{"compound": "V10Sn3Si3", "space_group": "P-62m", "method": "SevenNet-0 (machine-learned potential)", "formation energy per atom [eV/atom]": -0.17}
{"compound": "tetragonal Ir2Pt2AlAs", "space_group": "No. 99", "method": "DFT (PBEsol)", "mean atomic volume [Å3/atom]": 15.4}
{"compound": "Al3As2Sb", "space_group": "Imm2", "system": "+2% uniaxial strain along [010], other dimensions held", "method": "HSE06@PBE", "calculated E_gap [eV]": 1.57}
{"compound": "hexagonal AlN", "space_group": "No. 194", "system": "+1.5% uniaxial deformation along [11-20], cell otherwise fixed", "method": "DFT (PBE)", "hole effective mass (harmonic mean over directions) [mₑ]": 0.654, "strain-induced change in total energy [meV/atom]": 3.160, "σ_uniaxial (tensile > 0) [GPa]": 7.881}